First-principles data

1. gas-phase dissociation SnCl3(OPh)⁺ → SnCl3⁺ + OPh: ωB97M-V//ωB97X-D3(BJ) (remark: not checked against measurements) dissociation energy at 0 K 2.86 eV
2. gas-phase dissociation GeMeI2⁺ → GeMeI⁺ + I: ωB97M-V//ωB97X-D3(BJ) (remark: not checked against measurements) dissociation energy at 0 K 2.57 eV